First-principles data

When cubic Ir₂LiW (Fm3̄m) is calculated with r²SCAN, the E_f is -0.21 eV/atom.

When rhombohedral CrN₂Ti (R3̄m) is calculated with GGA-PBE, the maximum local magnetic moment is 2.00 Bohr magnetons, the magnetization is 0.65 T, the absolute value of the spin polarization at E_F is 72 % and the magnetic energy difference ΔE = E_other − E_FM (lowest-energy other order) is 63 meV per magnetic atom.